{"compound": "Sr3Pt7Au2", "space_group": "C2/m", "system": "In substituting for Au, 1 in 6", "method": "HISS", "density of states N(E) averaged over approximately E_F ± 0.4 eV [states/eV per atom]": 0.383}
{"compound": "TiTaNbRh", "space_group": "P4mm", "system": "Au substituting for Rh, 25% Au", "method": "DFT (PBEsol)", "density of states N(E) averaged over approximately E_F ± 0.4 eV [states/eV per atom]": 0.839}
{"compound": "Ca2RuNiGe2", "space_group": "P-4m2", "system": "neutral Ge-on-Ca antisite, 24-atom cell", "method": "BLYP", "density of states N(E) averaged over approximately E_F ± 0.4 eV [states/eV per atom]": 0.605}
{"compound": "Al5Mo", "space_group": "#167", "system": "silver dopant on a molybdenum site, with 25% silver", "method": "hybrid DFT (HSE06)", "density of states N(E) averaged over approximately E_F ± 0.4 eV [states/eV per atom]": 0.303}
{"compound": "Au8Cu4Bi", "space_group": "C2/m", "system": "Ag substituting for Au (14-fold site), 1 in 16", "method": "DFT-LDA", "density of states N(E) averaged over approximately E_F ± 0.4 eV [states/eV per atom]": 0.348}
{"compound": "In5FeLa", "space_group": "#123", "system": "lead dopant on an indium site (12-fold site), 1/20 substitution", "method": "MVS", "remark": "not the ground state", "density of states N(E) averaged over approximately E_F ± 0.4 eV [states/eV per atom]": 0.661, "spin polarization near E_F [%]": -33.63, "net μ_spin per cell [μB]": 9.184, "maximum site-projected spin moment [μB]": 2.741}
{"compound": "In6TiSc5", "space_group": "#71", "method": "HISS", "density of states N(E) averaged over approximately E_F ± 0.4 eV [states/eV per atom]": 0.325, "spin polarization near E_F [%]": 25.60, "maximum site-projected spin moment [μB]": 1.675}
{"compound": "AlTi3B4", "space_group": "#47", "system": "cadmium dopant on an aluminum site, 1/4 substitution", "method": "OFR2", "density of states N(E) averaged over approximately E_F ± 0.4 eV [states/eV per atom]": 0.373}